Y₂Be₂O₅ [P1̄, no. 2] by HSE → theoretical minimum direct band gap 5.86 eV
FeCoAs [P4/nmm, no. 129] by r²SCAN → cell volume per atom 14 Å³/atom